First-principles data

rhombohedral Ge5Si3 (space group R3m) (-1.2% uniaxial strain along [11-20]) was studied in r2SCAN meta-GGA, where its lowest optical phonon at the zone centre (negative if imaginary) equals 62.24 cm⁻¹.

trigonal W2AgCuAl8 (space group P312) was studied in EAM (force field) (remark: doubtful: it relaxed to a cell whose proportions differ from the given one's by over 8%), where its elastic constant C44 equals 20.84 GPa, its Poisson's ratio (Hill average) equals 0.355, its longitudinal speed of sound in a polycrystal equals 4.521 km/s, its transverse speed of sound in a polycrystal equals 2.144 km/s and its elastic Debye temperature equals 282.1 K.